DFT-r2SCAN predicts that Ru-for-Al substitution at the Σ9 (221)[1-10] STGB of CsCl-type RuAl (minimum-energy site, area per antisite 0.80 nm²) has a d_min(Ru-Ru) from the antisite atom of 2.42 Å, a closest Ru-Al contact of the antisite atom of 2.74 Å, a Bader atomic charge, Ru antisite atom of -0.71 e, a Hirshfeld local moment of the Ru antisite of 0.00 μB and a Voronoi volume at the Ru antisite site of 12.9 Å^3.
DFT-r2SCAN predicts that C (interstitial) at the (110) NiAl // (0001) Ru coincidence interface (A = 0.93 nm² per solute, coincidence lattice of 8:15 surface meshes, azimuthal rotation 30°, Ru strained by -0.2% and -2.2%) (remark: not checked against measurements; an idealized interface, with no sites tried inside the Ru) has a lowest segregation energy relative to an interstitial site in bulk NiAl (negative = favored) of -2.37 eV.
HSE06 ΔSCF on r²SCAN geometries predicts that a boron–hydrogen defect pair (B_Si–H_i) in low quartz (SiO2) (charge 0, atom: O with 2 Si at 1.63 Å, 2.3 Å from the defect) (remark: such values missed their lab check) has a ΔE_B(O 1s) relative to the perfect crystal of 0.22 eV.
harmonic transition-state theory on RPBE//rev-vdW-DF2 predicts that the reaction Ti(CH3CH(CH3)O)4* + H* → Ti(CH3CH(CH3)O)3* + CH3CH(CH3)OH* on Si-terminated C54-TiSi2(111) (remark: the saddle is only one stage's, and another may be higher; DFT didn't follow the whole path) has a base-10 logarithm of the per-site forward rate constant in s⁻¹ at 200 °C and unit coverages of -3.2, a base-10 logarithm of the per-site forward rate constant in s⁻¹ at 300 °C and unit coverages of -0.2, a base-10 logarithm of the per-site forward rate constant in s⁻¹ at 400 °C and unit coverages of 1.9 and a log10 k_b (s⁻¹ per site, unit coverages) at 300 °C of -1.1.
DFT-r2SCAN gives SiGe (F-43m) with In on 0.926% of the Si sites (2.2×10²⁰ cm⁻³) (ordered alloy, periodic array of neutral dopants, at the undoped r2SCAN lattice) (remark: not checked against measurements) an average linear lattice strain if the cell were allowed to relax of 0.085 %, a solute lattice expansion coefficient (linear strain per solute number density) of 3.93 Å^3 and a calculated E_g(strained) − E_g(unstrained) for the dopant-induced lattice strain alone of 0.004 eV.
DFT-r2SCAN predicts that an In atom (neighbours O at 2.12, 2.15, 2.18, 2.21, 2.28 and 2.28 Å; nearest metal Zn at 3.05 Å; 5.17 Å from the defect) at an O vacancy (charge +1; the missing O was bonded to 2 In and 1 Ga; nearest metals In at 1.1 Å, In at 2.4 Å, Ga at 2.9 Å, Ga at 3.3 Å and Zn at 3.7 Å) in InGaZnO4 (amorphous, quench rate = 270 K/ps) (remark: not checked against measurements; a learned potential made the glass; the structure isn't a minimum in HSE06; this method's Ga and In couplings were 30 to 70% too small in two measured radicals; the isotropic part lacks core polarization; this form is never the stable one in HSE06) has a ¹¹⁵In isotropic hyperfine coupling constant of 40.4 MHz, a smallest-magnitude principal value of the ¹¹⁵In hyperfine tensor of 39.4 MHz, a ¹¹⁵In A-tensor principal value (middle by absolute value) of 39.7 MHz and an A_max(¹¹⁵In) (hyperfine principal value of largest magnitude) of 42.2 MHz.
r²SCAN on r²SCAN+rVV10 geometries predicts that a C atom (in C13H17HfO; bonded to 3 C and Hf; one of 2 alike) of the adsorbed product of the step N-H* + Hf(MeCp)2Me(OMe) → N-Hf(MeCp)2(OMe)* + CH4 on NH2- and NH-covered beta-phase Si3N4(0001) (6.0 and 6.0 per nm², respectively) (surface coverage 0.67 nm⁻²) (remark: the product may have lower forms) has a Bader effective charge of carbon in the ground state of -0.13 e, a q_Bader(C) with the core hole (hole charge included) of -1.25 e, a change in adsorbate Bader electron population from the ground state to the core-hole state (overestimates electron transfer) of 0.13 and a full span of initial-state C 1s XPS shifts within the set of like atoms (highest − lowest) of 0.08 eV.
transition-state theory on r²SCAN+rVV10 predicts that the reaction C4H12NOSi* + H* → C4H13NOSi at a full inhibitor layer of bis(dimethylamino)dimethylsilane (bound by SiMe2(NMe2)2 + H* → SiC4H12N* + C2H7N; 1.8 per nm²) on amorphous Al2O3 surface bearing 7.2 OH groups per nm² (1.11 nm² supercell) (remark: this method missed its lab check on layers' densities and losses; one patch of a glass that a learned potential made; the slab has a lower form) has an E_a(forward, 250 °C) in the Arrhenius rate law of 0.34 eV, a forward Arrhenius parameter lg(A/s⁻¹) at 250 °C of 12.9, a base-10 logarithm of the forward rate constant in s⁻¹ at 250 °C of 9.7, a log10(k_−1/s⁻¹) for the reverse step at 250 °C of 12.7, an Arrhenius desorption energy E_des of the gaseous product, T = 250 °C of 1.29 eV and a log10 of the product desorption prefactor in s⁻¹ (250 °C) of 18.9.
optB88-vdW//rev-vdW-DF2 gives BC on Rh(211) (remark: the same calculation in rev-vdW-DF2 missed its lab check) a formation energy taking BH3(g), CH4(g) and H2(g) as reference states of -0.18 eV.
CCSD(T)//ωB97X-D3(BJ) predicts that the gas-phase dissociative electron attachment e⁻ + AlCl(OtBu) → AlCl⁻ + OtBu (remark: not checked against measurements) has a thermodynamic threshold (T = 0 K) of 2.82 eV.
DFT-PBEsol gives Mg-doped ZnO in the planar-constrained layered hexagonal phase (50% overall cation substitution, dopants only in every other (0001) plane) (relaxed lattice, Zn24Mg24O48 simulation cell) (remark: not checked against measurements) a relative energy (wurtzite phase = 0) of 9.7 meV per formula unit.
transition-state theory on r²SCAN+rVV10 gives tricarbonyl(1,3-cyclohexadiene)ruthenium adsorbed on amorphous Ta2O5 surface bearing 4.7 OH groups per nm² (surface cell area 1.27 nm², p = 10 Pa) (remark: not checked against measurements; one patch of a glass that a learned potential made; the slab has a lower form) a log10(equilibrium coverage) of the molecularly adsorbed species at 250 °C, as a fraction of sites and with reactions neglected of -4.5.
ωB97X-D3(BJ) predicts that gaseous TiCl2(OH)2⁺ (doublet, cation of: dichlorodihydroxotitanium) has a Hirshfeld atomic charge of Ti of 0.76 e, a Hirshfeld partial charge on each chlorine atom of 0.13 e, a Hirshfeld charge on each OH ligand of -0.01 e, a Hirshfeld spin population ρ_spin(Ti) of -0.01, a Hirshfeld spin population ρ_spin of each Cl of 0.50 and a net Hirshfeld spin on each coordinated OH group of 0.00.
transition-state theory on rev-vdW-DF2//r²SCAN+rVV10 gives (benzene)(1,3-cyclohexadiene)ruthenium adsorbed on a full inhibitor layer of butanethiol (bound by BuSH → C4H9S* + ½ H2; 5.6 per nm²), less one molecule per cell, on clean TiN (100) facet (1.78 nm² supercell) (remark: not checked against measurements; the reference layer relaxed to a lower form; with estimated vibrations) a log10 of the rate coefficient for molecular desorption in s⁻¹ at 150 °C of 12.7.
LAK on r²SCAN geometries gives an O atom (bonded to 1 Ga and 3 Zn; 1.67 Å from the defect) at an O vacancy holding two H (charge +2; as one H on metal and a hydroxyl; the missing O was bonded to 1 Ga and 3 Zn; nearest metals Ga at 1.7 Å, Zn at 2.0 Å, Zn at 2.1 Å, Zn at 2.4 Å and Ga at 3.3 Å) in amorphous In-Ga-Zn oxide (In:Ga:Zn = 1:3:6) (remark: such values missed their lab check; a learned potential made the glass; includes a lasting rearrangement of the glass) a NQCC C_Q for ¹⁷O of -2.16 MHz.
harmonic transition-state theory on RPBE//rev-vdW-DF2 predicts that the elementary step SiCl3N(CH3)2* → SiCl2N(CH3)2* + Cl* on the Ru/Si-terminated (110) surface of RuSi in the CsCl structure type has a log10 k_b (s⁻¹ per site, unit coverages) at 300 °C of -1.0 and a common logarithm of the reaction probability per molecule striking the surface from the gas at 300 °C of -20.6.
DFT-r2SCAN gives polar orthorhombic (Pca21) Hf0.5Zr0.5O2 with Ga on 12.5% of the cation sites and Ta on 12.5% of the cation sites (stress-free, one quasi-random Hf12Zr12Ga4Ta4O64 cell) (remark: not checked against measurements) a cell length a of 5.339 Å, a b-axis lattice constant of 4.995 Å and a c-axis lattice constant of 5.049 Å.
harmonic transition-state theory on rev-vdW-DF2 predicts that the H2* + F* -> HF* + H* step on the Mo(321) slab (remark: this method missed its lab check on barriers) has a base-10 logarithm of the per-site forward rate constant in s⁻¹ at 200 °C and unit coverages of -1.9, a base-10 logarithm of the per-site forward rate constant in s⁻¹ at 300 °C and unit coverages of 0.7, a base-10 logarithm of the per-site forward rate constant in s⁻¹ at 400 °C and unit coverages of 2.5 and a log10 k_b (s⁻¹ per site, unit coverages) at 300 °C of 9.6.
HISS + one-dimensional multiphonon theory with HSE06 coupling gives a fluorine–hydrogen defect pair (F_O–H_i) in m-HfO2 (O site, CN = 3 (Hf), d_avg = 2.08 Å, M = 1 μB (q = +1), 0 μB (q = 0), metastable at q = +1) (remark: one charge is never the lowest (negative U); one vibration describes it poorly; the host also self-traps holes; such values missed their lab check badly, and real capture can be far faster) a direct MPE hole capture cross section at room temperature (initial charge 0) of 8.4e-18 cm².
r²SCAN with semicore states predicts that a Ga atom (bonded to 5 O at 1.86 to 2.02 Å) in non-crystalline Ga-Zn oxide of metal composition Ga:Zn = 5:1 (defect-free, melt-quenched sample 1) (remark: such values missed their lab check; a learned potential made the glass) has a NQCC C_Q for Ga-71 of 16.4 MHz.
r²SCAN ΔSCF gives a Zn atom (neighbours O at 1.91, 1.91 and 1.98 Å; H at 1.74 Å; nearest metal Zn at 3.03 Å; 1.74 Å from the defect) at an O vacancy holding one H (charge +1; as H on metal; the missing O was bonded to 3 In and 1 Zn; nearest metals Zn at 1.9 Å, In at 2.1 Å, In at 2.5 Å, In at 2.6 Å and Zn at 3.5 Å) in In-Ga-Zn oxide (amorphous, 2:1:1 metal atomic ratio) (remark: not checked against measurements; a learned potential made the glass; without the cell's charged background, about 0.2 eV higher per unit of positive charge) a core-electron binding energy shift ΔCEBE of Zn 2p from the Zn mean in the defect-free film of 0.25 eV.
RPBE//rev-vdW-DF2 gives the reaction Ru(cymene)(chd)* → Ru(cyclo[C(CH(CH3)2)CHCHC(CH2)CHCH])(chd)* + H* on Ru(0001) precovered with 0.6 cymene per nm² (1.59 nm² cell, chd: 1,3-cyclohexadiene, cymene: p-cymene) a transition-state destabilization relative to the clean surface, both energies referenced to the gas (positive = less stable) of 0.70 eV.
DFT (LDA) predicts that polar orthorhombic (Pca21) ZrO2 with Gd on 3.12% of the cation sites, Sc on 3.12% of the cation sites and compensating vacancies on 1.56% of the O sites (stress-free, one quasi-random Zr30GdScO63 cell) (remark: not checked against measurements) has a Hill average of the bulk modulus, K_H of 221 GPa and a shear modulus G (VRH) of 102 GPa.
scalar-relativistic r²SCAN gives a pair of neutral Si and P atoms in vacuum (lowest electronic state found, relative to the separated-atom limit) (remark: not checked against measurements) a pair potential V(r) at r = 0.4 Å of 1031.2 eV, a pair potential V(r) at r = 0.45 Å of 779.1 eV, a pair potential V(r) at r = 0.5 Å of 573.8 eV, a pair potential V(r) at r = 0.6 Å of 324.8 eV, a pair potential V(r) at r = 0.7 Å of 196.3 eV and a pair potential V(r) at r = 0.8 Å of 125.4 eV.
DFT-r2SCAN predicts that interstitial H in amorphous In-Ga-Zn oxide (In:Ga:Zn = 4:1:1) (charge -1, with H bonded to In at 1.81 Å, In at 1.89 Å, and 2.71 Å from the nearest O) (remark: a learned potential made the glass; this method's wavenumbers just missed their lab check) has a top harmonic frequency among the H vibrations of 1729 cm-1 and a Bader atomic charge of H of -0.43 e.
B3LYP-D4/C-PCM predicts that the intermediate in the aqueous cleavage of the Ge-Ge bond of Ge(GeH3)(OH)2-GeH3 (a cluster model of germanium) by HF2⁻ with NH4⁺ (3 further explicit waters, etchant at 1 mol/L, its parts already together, direct path with no adduct; at this point: with the bond broken and a new group on the center) has a Ge-Ge bond distance (bond to the leaving group) of 4.234 Å, a length of the new Ge-F bond of 1.790 Å and a bond angle between the newly attached and departing groups of 158 °.
PBEsol ΔSCF on HSE06 geometries predicts that a C atom (bonded to 1 C at 1.47 Å and 3 Si at 1.79 to 1.82 Å; bonded to the added C; 7.3 Å into the 4H-SiC from the interface) at interstitial C (charge -2; 6.5 Å into the 4H-SiC from the interface) in a stack of SiO2-covered 4H-SiC(11-20) (remark: atoms' shifts narrowly missed their lab check; one small model of the interface) has a C 1s core-level shift (CLS) referenced to the average binding energy inside the 4H-SiC with the defect absent of -1.55 eV, a C 1s initial-state shift with respect to the average binding energy in the interior of the 4H-SiC without the defect of -1.55 eV and a core-hole screening component of the carbon 1s XPS shift from the mean peak position inside the 4H-SiC without the defect of 0.00 eV.
scalar-relativistic ωB97M-V predicts that a pair of neutral Mo and Ba atoms in vacuum (head-on impact, CM-frame energies, lowest electronic state obtained) (remark: not checked against measurements) has a minimum interatomic separation R_min in a collision at 1000 eV of 0.713 Å and a minimum interatomic separation R_min in a collision at 3000 eV of 0.513 Å.
ωB97X-D3(BJ) predicts that gaseous TaCl4(OtBu)⁻ (doublet, anion of: (tert-butoxo)tetrachlorotantalum) has a highest Hirshfeld spin population among the chlorine atoms of 0.06 and a Hirshfeld spin density on the OtBu ligand of 0.00.
ωB97X-D3(BJ) gives the vapor-phase conversion of SiHCl3 and OH into SiCl3 and H2O by an abstraction mechanism a length of the first reactant's silicon–hydrogen bond undergoing reaction of 1.47 Å, a Mayer bond order in reactant 1 of the Si–H bond involved in the reaction of 0.94 and a q(Si) (Hirshfeld, reactant 1) of 0.35 e.
TASK gives near-interfacial V_O defect with one S atom added, a-HfO2 on a-InGaZnO4 (depth in a-InGaZnO4 = 0.8 Å, relative to interface 1) (remark: one site in one model; a metastable level in HSE06; the glass itself may hold the carrier; includes a wider rearrangement of the stack; the same calculation in HSE06 missed its lab check) a thermodynamic charge-state transition energy (+3/+2) measured from the valence band top of amorphous InGaZnO4 of 0.92 eV and a thermodynamic charge-state transition energy (+1/0) measured from the valence band top of amorphous InGaZnO4 of 0.31 eV.
PBE0-D3(BJ)//ωB97X-D3(BJ) gives the gas-phase ion-pair formation e⁻ + MoO2(NMe2)2 → MoO2(NMe2)⁻ + NMe2⁺ + e⁻ (remark: not checked against measurements; a ground state's spin is unsure; the ion is taken intact, though it has a lower isomer) a thermodynamic threshold (T = 0 K) of 10.57 eV.